Calculated properties

ScZrTe3 [R3m, rhombohedral]
functional: r2SCAN
calculated bandgap energy: 0.0 eV

AlVO2(OH)2 [C2/m]
functional: r²SCAN+rVV10
volume: 8 Å^3/atom